Calculated properties

hexagonal elemental ruthenium (Ru) [P6_3/mmc], (0001) cleavage with Ta replacing Ru atoms at the fracture plane, tantalum sheet concentration 15.79/nm², equivalent to 1 in each primitive planar cell, neutral supercell, split at an interlayer distance of 2.13 Å by r2SCAN+rVV10 on r2SCAN geometries (remark: the same calculation in r2SCAN missed its lab check; may be of another magnetic state) => change in relaxed work of separation per Ta atom (bulk-to-surface segregation energy, negative if embrittling) 0.02 eV, relative change in relaxed W_sep vs. the pure crystal 1.0 %